## diamond cubic elemental silicon [Fd-3m, No. 227], N-Bi pair (N_{i}–Bi_{Si}), charge +1, spin 1/2, about Cs symmetry, nucleus: Bi with 4 Si at 2.64 to 2.77 Å, part of the defect, 3.38 Å from the atom with the most spin
PBEsol on HSE06 geometries results
remark: sensitive to the k-mesh
integrated spin magnetization in the atom's Voronoi volume: 0.051 electrons

## beta-trisilicon tetranitride, Ti-Si pair (Ti_{Si}–Si_{N}), charge +3, spin 1, on the N site with 3 Si at a mean 1.74 Å, about Cs symmetry, nucleus: Si with 4 N at 1.72 to 1.80 Å, 3.67 Å from the atom with the most spin, mean of 2 alike
PBEsol on HSE06 geometries results
integrated spin magnetization in the atom's Voronoi volume: 0.002 electrons

## o-hafnium dioxide [Pca21, No. 29], Ta-Si pair (Ta_{Hf}–Si_{Hf}), charge -2, spin 1/2, about C1 symmetry, nucleus: Si with 3 O at 1.75 to 1.83 Å, part of the defect, 3.6 Å from the atom with the most spin
HSE06 results
remark: the electron may be partly the host's own
integrated spin magnetization in the atom's Voronoi volume: 0.000 electrons

## 4H-carborundum, Cl-C pair (Cl_{C}–C_{Si}), 4H polytype, charge 0, spin 1/2, on the hexagonal site of C and the quasi-cubic site of Si, about Cs symmetry, nucleus: Si with 3 C at 1.83 Å, 1 Cl at 2.51 Å and 2 Si at 2.64 to 2.65 Å, with the most spin
r2SCAN on HSE06 geometries results
integrated spin magnetization in the atom's Voronoi volume: 0.327 electrons